DFT results

compound & symmetry & case & method & remark & result \\
\hline
VPtGa & P63/mmc & - & r2SCAN+rVV10 & not the ground state; doubtful & formation enthalpy -0.51 eV/atom \\
CoAlNO & Pmc2$_{1}$ & - & r2SCAN meta-GGA & not the ground state & total magnetic moment per atom 0.75 μB/atom \\
InGa3BBi5 & R3m & on the lattice of InGa3BSb5 & r2SCAN meta-GGA & - & DOS within ~0.2 eV of E$_{F}$ 0.090 states/eV per atom \\
Sr2Cu2Al & R-3m & -2.4% biaxial strain in the (0001) plane & GGA-PBEsol & - & cell volume per atom 27.3 Å3/atom \\
TaNb$_{2}$Mo$_{3}$ & P4/mmm & - & PET-OMat-S (machine-learned potential) & - & cell volume per atom 16.9 Å3/atom \\
KSeO$_{4}$ & P$\bar{1}$ & uniaxially strained by +0.75% along [100] & HSE06 hybrid DFT & - & lattice parameter a 5.439 Å; lattice parameter b 6.248 Å; unit cell dimension c 6.942 Å; ρ$_{calc}$ 2.757 g/cm³; mean NN distance 1.769 Å; shortest O nearest-neighbour distance 1.447 Å \\
C$_{5}$H$_{8}$Te$_{3}$ & C2/c & at a pressure of 6 GPa & HSE06+D3 & - & computed min. direct gap 0.641 eV; m$_{h}$* (harmonic average over directions) 0.339 m₀ \\
FeCuNi5 & Imm2 & - & GGA-PBEsol & - & total magnetic moment per atom 0.79 μB/atom \\
C$_{4}$O$_{2}$S$_{4}$ & P2$_{1}$/c & at a pressure of 1.5 GPa & rVV10 & - & computed bandgap 2.32 eV \\
FeIr$_{4}$Ni$_{2}$Pd & Pm & - & AM05 & - & total magnetic moment per atom 0.44 μB/atom \\
Nb$_{5}$Mo$_{3}$ & P4/mmm & at a pressure of 15 GPa & GGA-PBEsol & - & computed bandgap 0.00 eV \\
CaPtGa6 & P4/mmm & +1% biaxial strain in the (001) plane & OFR2 & - & computed bandgap 0.00 eV \\